1. pseudomorphic Pd film on Al(110): RPBE (remark: the same calculation in r2SCAN+rVV10 missed its lab check on wetting) per-atom atomization energy of the first adsorbed monolayer, to free atoms and the bare substrate 4.52 eV, energy change per atom on swapping the first monolayer with the substrate's outermost layer 0.06 eV
2. MoCp adsorbed on Si-terminated Mo5Si3(110): optB88-vdW//rev-vdW-DF2 (remark: the same calculation in rev-vdW-DF2 missed its lab check) formation energy with Mo(s), CH4(g) and H2(g) as reference states 4.22 eV
3. Si(100)-(2×1), with one F on each dimer atom, Cl atom (in Cl3Zr; bonded to Zr; one of 3 alike) of reacted ZrCl4 (split into Cl3FZr (with F from the slab, on F) and Cl (on Si)), coverage 0.85 per nm²: HSE06 ΔSCF on r2SCAN+rVV10 geometries (remark: its lab check passed, but had no case like this; other products may be lower) Cl 2p3/2 binding energy (referenced to the vacuum level of the adsorbate-free surface, calibrated to one measured line) 204.70 eV
4. amorphous HfO2 with 6.7 OH per nm², tricarbonyl(trimethylenemethane)ruthenium adsorbed on a full inhibitor layer of bis(dimethylamino)dimethylsilane (bound by SiMe2(NMe2)2 + H* → SiC4H12N* + C2H7N; 1.7 per nm²), less one molecule per cell,, 1.19 nm² cell: transition-state theory on rev-vdW-DF2//r2SCAN+rVV10 (remark: not checked against measurements; one patch of a glass that a learned potential made; with estimated vibrations) Arrhenius activation energy of molecular desorption at 250 °C 0.73 eV, log10 of the molecular desorption rate constant in s⁻¹ at 150 °C 8.4, log10 of the molecular desorption rate constant in s⁻¹ at 250 °C 10.1, log10 of the molecular desorption rate constant in s⁻¹ at 350 °C 11.2
5. reaction TiCl4* → TiCl3* + Cl* on Si-terminated C54-TiSi2(111) precovered with 5.9 Cl per nm², periodic surface cell of 1.36 square nanometres: optB88-vdW//rev-vdW-DF2 (remark: the same calculation in rev-vdW-DF2 missed its lab check on clean surfaces' barriers; the surface itself rearranges) E_a,app (from the gas-phase reactant) -0.11 eV, E_TS(covered) − E_TS(clean), both relative to the gas phase 0.47 eV
6. ion-pair dissociation of gaseous CoI into Co⁺ and I⁻ by electron impact: ωB97M-V//ωB97X-D3(BJ) (remark: not checked against measurements) 0 K thermochemical threshold energy 7.26 eV
7. bare hexagonal La2O3(0001), reaction La* + 3 HCl(g) + PEt3(g) → La vacancy holding 3 H + LaCl3(PEt3)(g) at a top La atom (originally bonded to 6 O), 1.20 nm² cell: RPBE//r2SCAN+rVV10 (remark: not checked against measurements) energy change of the overall reaction per etched atom -2.54 eV
8. Ta (space group Im-3m), in shear on (110) along [1-11], other stresses relaxed: DFT (PBEsol) shear component of the Cauchy stress at an imposed shear strain of 1.4% 0.88 GPa, shear component of the Cauchy stress at an imposed shear strain of 3.5% 2.17 GPa, shear component of the Cauchy stress at an imposed shear strain of 7% 4.17 GPa, shear component of the Cauchy stress at an imposed shear strain of 10.5% 5.32 GPa, shear component of the Cauchy stress at an imposed shear strain of 14% 6.07 GPa, shear component of the Cauchy stress at an imposed shear strain of 17.5% 7.37 GPa
9. zinc blende GaN doped with 41.7% Er on the cation sites, 0 GPa, Ga28Er20N48 quasirandom supercell, single configuration: r2SCAN meta-GGA (remark: not checked against measurements) relative energy with respect to the wurtzite phase 77.6 meV per formula unit
10. amorphous multicomponent oxide with In, Ga and Zn cations in a mole ratio of 1:3:6, O atom (bonded to 2 Ga and 1 Zn; 3.09 Å from the defect) at an O vacancy holding two H (charge 0; as two H on metals; the missing O was bonded to 1 Ga and 3 Zn; nearest metals Zn at 2.0 Å, Zn at 2.1 Å, Ga at 2.6 Å, Zn at 2.8 Å and Zn at 3.3 Å): r2SCAN meta-GGA (remark: such values missed their lab check; a learned potential made the glass) ¹⁷O C_Q 4.87 MHz, EFG asymmetry parameter η 0.24
11. amorphous In-Ga-Zn oxide (In:Ga:Zn = 5:1:6), In atom (neighbours O at 2.06, 2.15, 2.18 and 2.32 Å; H at 1.81 Å; nearest metal Zn at 3.10 Å; 1.81 Å from the defect) at an O vacancy holding one H (charge -1; as H on metal; the missing O was bonded to 3 In; nearest metals In at 1.9 Å, In at 2.2 Å, In at 2.4 Å, In at 2.5 Å and Ga at 3.6 Å): LAK on r2SCAN geometries (remark: such values missed their lab check, which had only other elements; a learned potential made the glass; it may ionize in a larger cell; metals trap two of the electrons, and in HSE06 such forms are almost never as stable as charge +1; includes a lasting rearrangement of the glass) C_Q (e²qQ/h) of ¹¹⁵In -187 MHz, EFG asymmetry parameter η 0.89
12. amorphous Si3N4 with 4.3 NH2 and 4.3 NH per nm², reaction [C2H3O2]* + HfCp(OMe)3 → OMe* + [C2H3O2]Hf(C5H5)(OMe)2 (HfCp(OMe)3 = (cyclopentadienyl)trimethoxohafnium) at a full inhibitor layer of acetic acid (bound by AcOH + NH2* → C2H3O2* + NH3; 4.3 per nm²), 1.16 nm² cell: optB88-vdW//r2SCAN+rVV10 (remark: not checked against measurements; its edge-sharing tetrahedra may be unusually reactive; one patch of a glass that a learned potential made; the by-product is still bonded; the slab has a lower form) reaction energy to the intermediate prior to byproduct loss, referenced to infinitely separated reactants 0.08 eV
13. aqueous-phase [VF2(H2O)4], spin-3/2 octahedral complex: ωB97M-V/SMD//B3LYP-D4 with no outer waters net atomic charge of vanadium from intrinsic atomic orbitals 1.15 e, average net charge per F ligand from IAO population analysis -0.80 e, average H2O ligand charge (IAO) 0.11 e, IAO partial charge of the most positively charged hydrogen atom 0.428 e, V spin population 2.91
14. pristine MgO(100) surface, reaction Mg* + 2 CH3OH(g) → Mg vacancy holding 2 H + Mg(OCH3)2(g) at a top Mg atom (originally bonded to 5 O), in-plane supercell area: 1.41 nm2: ωB97M-V//r2SCAN+rVV10 (remark: r2SCAN+rVV10 missed its lab check on which materials etch) energy change of the overall reaction per etched atom 2.84 eV
15. aqueous-phase oxidation of Si(OH)3-GeH3 (a model cluster for SiGe) with H2O2 at the Si-Ge bond, microsolvated by 3 additional H2O, c(etchant) = 1 mol/L, oxidation in multiple steps: ωB97M-V/SMD//B3LYP-D4 (remark: this method missed its lab check; in ωB97M-V/SMD it lies below a neighboring minimum, so is no barrier from that side) ΔG_TS1 referenced to the separate reactants (Si–O bond making and H transfer, T = 25 °C) 68.8 kJ/mol
16. underdense amorphous InGaZnO4 of density 4.75 g/cm³, O atom (bonded to 2 In and 1 Ga; 3.49 Å from the defect) at an O vacancy holding one H (charge -1; as H on metal; the missing O was bonded to 3 In; nearest metals In at 1.6 Å, In at 1.9 Å, In at 2.1 Å, Zn at 3.0 Å and Zn at 3.3 Å): LAK on r2SCAN geometries (remark: such values missed their lab check; a learned potential made the glass; it may ionize in a larger cell; metals trap two of the electrons, and in HSE06 such forms are almost never as stable as charge +1) ¹⁷O C_Q 2.96 MHz
17. Al/Rh-terminated RhAl(110): Al(Me-amd)(CH3)2* -> Al(CH3)2* + Me-amd*, Me-amd: N,N'-dimethylacetamidinate: optB88-vdW//rev-vdW-DF2 (remark: the same calculation in rev-vdW-DF2 missed its lab check; only an estimate, as no saddle converged; the top lies below the separated reactants or products) forward activation barrier from the adsorbed reactant 0.15 eV, E_a,app (from the gas-phase reactant) -1.57 eV
18. SiH4/Mo(110): RPBE//rev-vdW-DF2 (remark: the same calculation in rev-vdW-DF2 missed its lab check; some starts fell apart, so it may be short-lived) E_ads (negative if bound) -1.83 eV
19. unimolecular decomposition of RuO2F2(g) to RuO2F(g) and F(g): ωB97M-V//ωB97X-D3(BJ) (remark: not checked against measurements) bond strength (BDE, 0 K) 3.06 eV
20. amorphous indium gallium oxide with an atomic In:Ga ratio of 1:5, In atom (neighbours O at 2.08, 2.10, 2.15, 2.23 and 2.25 Å; nearest metal Ga at 3.08 Å; 3.14 Å from the defect) at interstitial H (charge 0; as H on metal; nearest metals Ga at 2.2 Å, Ga at 2.9 Å, In at 3.1 Å, Ga at 3.3 Å and Ga at 3.3 Å): r2SCAN meta-GGA (remark: a learned potential made the glass; the structure isn't a minimum in HSE06; this form is never the stable one in HSE06) spin-up minus spin-down s-electron count in the atomic PAW sphere -0.001 electrons, p-projected spin density integrated over the atomic PAW sphere -0.001 electrons, d-orbital spin population in the atom's PAW sphere 0.000 electrons
21. CaMgSi2O6 glass, reaction Si-O + H2O → Si-OH + H-O of one molecule with one Si-O bond, at a 1.68 Å scissile bond chosen as representative, where the attacked silicon has 4 O ligands and the leaving oxygen binds 2 Si and 1 Ca at 89° and 124° to the bond: r2SCAN+rVV10 (remark: barely checked against measurements; a learned potential made the glass; other bonds change too; probably about 0.2 eV too low, to judge by coupled cluster on molecules; the search is unsure in glasses with a metal; includes the molecule's move from another atom, where it may react more easily) E_TS − E(lowest state of the molecule beside the bond) 0.98 eV
22. near-interface N vacancy in Si3N4/Si(111), site in the amorphous Si3N4 film, 3.6 Å off interface 2, CN = 3 (Si): r2SCAN meta-GGA (remark: one site in one model; a metastable level in HSE06; the glass itself may hold the carrier; the carrier is trapped on other atoms nearby; not converged with the cell's size; the same calculation in HSE06 missed its lab check) (0/-1) charge transition level above the Si VBM 0.68 eV
23. hydrolytic cleavage of the silicon–oxygen bond of the SiO2 model compound Si(OH)3-OSi(OH)3 by H3O⁺ in aqueous acid, 4 additional explicit H₂O, etchant at 1 mol L⁻¹, associative reaction path: r2SCAN-D4/SMD//B3LYP-D4 (remark: this method missed its lab check; probably too high, as the hydronium must stay beside the bond) G_rel of the reactant complex (RC) at 25 °C, with the infinitely separated reactants set to zero 3.6 kJ/mol, G(TS1) − G(separated reactants) for Si–O formation at 25 °C 61.6 kJ/mol, free-energy difference at 25 °C (first intermediate, an adduct, minus separated reactants) 53.9 kJ/mol, ΔG of the second intermediate vs. separated reactants (adduct, 25 °C) 69.0 kJ/mol, Gibbs free energy change for forming the third intermediate (adduct) from the isolated reactants at 25 °C 75.2 kJ/mol, G(TS4) − G(separated reactants) for Si-O cleavage at 25 °C 76.9 kJ/mol
24. tetragonal perovskite lead(II) titanate, Ga dopant on a Pb site: r2SCAN meta-GGA nearest-neighbour distance d_NN of Ga (neighbour: O), charge +1 1.87 angstrom, off-center distance of the Ga dopant, charge state +1 1.15 angstrom